Crystal & Symmetry & Theory & Mass-specific isochoric heat capacity at 298 K [J/(g K)] \\
\hline
EuCO₃ & Pnma & r²SCAN & 0.388 \\